First-principles data

According to r²SCAN, Ca₂SnO₂S₂ in C2/m, #12 has a Ca root mean square displacement (1D RMSD) at 0 K of 0.052 Å, a Sn root mean square displacement (1D RMSD) at 0 K of 0.036 Å, an O root mean square displacement (1D RMSD) at 0 K of 0.057 Å and a S root mean square displacement (1D RMSD) at 0 K of 0.056 Å.

According to HSE06 + SOC, holes in C6H4CuN5 in P-1 (remark: The holes are so heavy that they may hop rather than move in bands, which the calculation assumes) has a Seebeck coefficient (1e+18 cm⁻³ doping, 300 K) of 719 uV/K, a Seebeck coefficient (1e+19 cm⁻³ doping, 300 K) of 520 uV/K, a Seebeck coefficient (1e+20 cm⁻³ doping, 300 K) of 322 uV/K and a Seebeck coefficient (1e+21 cm⁻³ doping, 300 K) of 129 uV/K.

According to r²SCAN, Ca₂ZnMoO₆ in P2₁/c, #14 (temperature: 600 K) has a lattice contribution to the thermal conductivity along a within one grain of size 100 nm of 1.9 W/mK, a lattice thermal conductivity along the b axis within a single 100 nm grain of 1.8 W/mK and a c-axis lattice thermal conductivity of a single 100 nm grain of 2.0 W/mK.

At the r²SCAN + SOC level, Ba3Si2As4 in C2/c (remark: The undoped crystal's own electrons and holes change the coefficient by 10 μV/K or more up to 10¹⁹ per cm³ at 900 K, and the second set's often at heavier doping and lower temperature too. Those values hang on the gap, and on giving electrons and holes the same relaxation time. r2SCAN usually makes a gap too narrow. HSE06 gives these bands a gap of 1.32 eV) shows a ni at 600 K of 7.4e+15 cm^-3 and a ni at 900 K of 4.1e+17 cm^-3.

According to r²SCAN+rVV10, Ba2GaSbO in P21/m has a Ba root mean square displacement (1D RMSD) at 0 K of 0.041 Å, a Ga root mean square displacement (1D RMSD) at 0 K of 0.047 Å, a Sb root mean square displacement (1D RMSD) at 0 K of 0.041 Å and an O root mean square displacement (1D RMSD) at 0 K of 0.064 Å.

According to r²SCAN, SrNH in Pnma has a Sr rms displacement from equilibrium along a, ⟨u_a²⟩^(1/2), at 298 K of 0.088 Å, a square root of the b-axis mean-square displacement of Sr at 298 K of 0.096 Å, a Sr c-axis RMS displacement at 298 K of 0.107 Å, a N rms displacement from equilibrium along a, ⟨u_a²⟩^(1/2), at 298 K of 0.103 Å, a square root of the b-axis mean-square displacement of N at 298 K of 0.106 Å and a N c-axis RMS displacement at 298 K of 0.127 Å.

At the r²SCAN + SOC level, holes in AgTaO3 in R3c shows a Seebeck coefficient (1e+18 cm⁻³ doping, 900 K) of 886 uV/K, a Seebeck coefficient (1e+19 cm⁻³ doping, 900 K) of 688 uV/K, a Seebeck coefficient (1e+20 cm⁻³ doping, 900 K) of 489 uV/K and a Seebeck coefficient (1e+21 cm⁻³ doping, 900 K) of 292 uV/K.

At the r²SCAN+rVV10 level, Cs₆K₃AlSb₄ in P6₃/mmc, #194 shows a Cs root mean square displacement (1D RMSD) at 0 K of 0.053 Å, a K root mean square displacement (1D RMSD) at 0 K of 0.068 Å, an Al root mean square displacement (1D RMSD) at 0 K of 0.058 Å and a Sb root mean square displacement (1D RMSD) at 0 K of 0.047 Å.

According to r²SCAN+rVV10 and r²SCAN, ordered Sn₀.₅Ge₀.₅S in Pmn2₁, #31 (remark: signs depend on the cell's orientation) has a piezoelectric charge constant (d15) of 15.7 pC/N, a piezoelectric charge constant (d24) of -4.2 pC/N, a piezoelectric charge constant (d31) of -3.5 pC/N, a piezoelectric charge constant (d32) of -7.3 pC/N and a piezoelectric charge constant (d33) of 21.4 pC/N.

At the HSE06 + SOC level, conduction electrons in CaHf(PO₄)₂ in C2/m, #12 shows a Seebeck coefficient (1e+18 cm⁻³ doping, 900 K) of -706 uV/K, a Seebeck coefficient (1e+19 cm⁻³ doping, 900 K) of -508 uV/K, a Seebeck coefficient (1e+20 cm⁻³ doping, 900 K) of -313 uV/K and a Seebeck coefficient (1e+21 cm⁻³ doping, 900 K) of -138 uV/K.

According to HSE06 + SOC, mobile holes (h⁺) in AgCu₂PS₄ in Pmn2₁, #31 has a Seebeck coefficient (1e+18 cm⁻³ doping, 900 K) of 668 uV/K, a Seebeck coefficient (1e+19 cm⁻³ doping, 900 K) of 471 uV/K, a Seebeck coefficient (1e+20 cm⁻³ doping, 900 K) of 285 uV/K and a Seebeck coefficient (1e+21 cm⁻³ doping, 900 K) of 149 uV/K.

At the HSE06 + SOC level, mobile holes (h⁺) in ZnGa₂SiAs₄ in I4̄2m, #121 shows a Seebeck coefficient (1e+18 cm⁻³ doping, 600 K) of 558 uV/K, a Seebeck coefficient (1e+19 cm⁻³ doping, 600 K) of 363 uV/K, a Seebeck coefficient (1e+20 cm⁻³ doping, 600 K) of 188 uV/K and a Seebeck coefficient (1e+21 cm⁻³ doping, 600 K) of 75 uV/K.

According to r²SCAN+U and HSE06, Sr2Cr2OSe2F2 in I4/mmm has a static dielectric constant κ of 13.5.

According to HSE06 + SOC, mobile holes (h⁺) in Mg₂ZnP₂ in P3m1, #156 has a maximum PF/τ at 300 K with a Seebeck coefficient of at least 100 μV/K in magnitude of 4.9 ×10¹⁰ W/(m K² s) and a maximum PF/τ at 600 K with a Seebeck coefficient of at least 100 μV/K in magnitude of 30 ×10¹⁰ W/(m K² s).

At the HSE06 + SOC level, mobile holes (h⁺) in defect chalcopyrite zinc thiogallate shows a Seebeck coefficient (1e+18 cm⁻³ doping, 600 K) of 728 uV/K, a Seebeck coefficient (1e+19 cm⁻³ doping, 600 K) of 530 uV/K, a Seebeck coefficient (1e+20 cm⁻³ doping, 600 K) of 334 uV/K and a Seebeck coefficient (1e+21 cm⁻³ doping, 600 K) of 156 uV/K.

At the HSE06 + SOC level, mobile holes (h⁺) in Ag₂SeF₆ in C2/m, #12 shows a Seebeck coefficient (1e+18 cm⁻³ doping, 300 K) of 588 uV/K, a Seebeck coefficient (1e+19 cm⁻³ doping, 300 K) of 391 uV/K, a Seebeck coefficient (1e+20 cm⁻³ doping, 300 K) of 202 uV/K and a Seebeck coefficient (1e+21 cm⁻³ doping, 300 K) of 65 uV/K.